DFT results

- KCdCoCl5 (C2/c): r2SCAN+U+rVV10 electron effective mass along [001] 4.8 mₑ, electron effective mass perpendicular to the bc plane 12 mₑ, electron effective mass m_e* along the b direction 14 mₑ
- NiZnSb2 (P-3m1): r²SCAN interband contribution to ε_2 at 3 eV 17, interband contribution to ε_2 at 5 eV 6.8
- LaNi2Ga2 (I4/mmm): r²SCAN reflectance (λ = 450 nm) 49 %, reflectance (λ = 550 nm) 54 %, reflectance (λ = 633 nm) 62 %, reflectance (λ = 650 nm) 62 %
- Ba3Sr2CaTe6 (C2/m): r2SCAN+rVV10 46 component of the elastic stiffness tensor in Voigt notation -5.3 GPa
- Ba(OH)Br (P63mc): r²SCAN Ba-site V_zz 10.0 ×10²¹ V/m², EFG asymmetry (Ba) 0.00, magnitude of the Ba quadrupole coupling constant 57.1 MHz, highest NQR transition frequency for Ba 28.5 MHz, O-site V_zz 12.9 ×10²¹ V/m², EFG asymmetry (O) 0.00
- PtGaSb (F-43m): HSE calculated band gap 0.00 eV
- MgSnF4 (Cmc21): r²SCAN Mg-site V_zz 1.86 ×10²¹ V/m², EFG asymmetry (Mg) 0.18, magnitude of the Mg quadrupole coupling constant 8.97 MHz, highest NQR transition frequency for Mg 2.67 MHz, Sn-site V_zz -19.2 ×10²¹ V/m², EFG asymmetry (Sn) 0.12
- Rb2CrU3O12 (R-3m): HSE calculated band gap 2.08 eV
- CuMn4O8 (C2/m): r2SCAN+U shear modulus μ 49.2 GPa, Young's modulus E 121 GPa, Poisson ratio (ν) 0.23, density ρ 4.51 g cm⁻³, bulk modulus 60.6 GPa, A^U 5.3
- Sc5Ru4Al (P4/mmm): r²SCAN average QTAIM charge of Sc 1.47 e, average QTAIM charge of Ru -1.60 e, average QTAIM charge of Al -0.93 e
- Mn3CrO6 (R-3): r2SCAN+U effective density of states in the valence band at 300 K 2.4e+20 cm^-3, valence-band separation E_v1 − E_v2 within the VBM spin channel 0.07 eV, energy separation between the spin-up and spin-down valence-band maxima 1.57 eV
- KAgYCl5 (C2/c): r2SCAN+rVV10 shifted to the HSE06 gap E_onset (direct absorption, α = 1/μm) 5.20 eV, calculated E_onset − E_g 0.20 eV, E_onset (direct absorption, α = 10/μm) 5.58 eV, optical absorption coefficient for vertical transitions at a wavelength of 589 nm 0.00 per μm, ideal PCE at 0.5 μm absorber thickness (direct transitions only) 0.0 %
- Sr2P6O17 (P21): r2SCAN + SOC spin-splitting energy ΔE (VB) 0.00 meV, SOC-induced conduction-band spin splitting 0.00 meV
- RhIn6Ge2 (P-62m): r²SCAN density ρ 7.85 g cm⁻³
- TlHg2AlCl4 (P1): HSE calculated lowest direct bandgap 2.48 eV, calculated energy gap including spin-orbit interaction 1.83 eV, calculated minimum vertical band gap in the presence of SOC 2.20 eV
- CrFe7 (I4/mmm): r²SCAN incompressibility 153 GPa
- FeZr4Se8 (C2/m): HSE calculated band gap 0.00 eV
- K3ErBi2Te6 (C2/m): r2SCAN+rVV10 hole effective mass along [100] 0.63 mₑ, b-axis hole effective mass 0.65 mₑ, m_h* (⊥ ab plane) 13 mₑ
- Pd3GeBi2 (Cmc21): r²SCAN V/N 20.3 Å³/atom
- Ca(OH)Cl (calcium hydroxychloride) (P3m1): r2SCAN+rVV10 energy separation between the two highest valence bands 0.00 eV
- NbS2 (niobium disulfide) (R-3m): r2SCAN+rVV10 reflectance trough wavelength 420 nm, reflectance at the dip 18 %
- Y3Mg4Cu4 (Immm): r²SCAN reflectance (λ = 450 nm) 60 %, reflectance (λ = 550 nm) 67 %, reflectance (λ = 633 nm) 65 %, reflectance (λ = 650 nm) 64 %
- Sr3TcO6 (P21/c): r²SCAN Sr 4d partial density of states at the Fermi level per eV per Sr atom 0.039, Tc 4d partial density of states at the Fermi level per eV per Tc atom 1.02, O 2p partial density of states at the Fermi level per eV per O atom 0.13
- La5Ru2Pt2 (Cmce): r²SCAN V/N 25.5 Å³/atom